Computed values

Task: estimate the HSE06 result for the MgIrZn (110) surface (I4mm, tetragonal) (13.3 Å thick film).
Answer: calculated band gap 0.0 eV

Task: estimate the HSE12s result for BaPtGa (P4/nmm, tetragonal).
Answer: calculated band gap 0.0 eV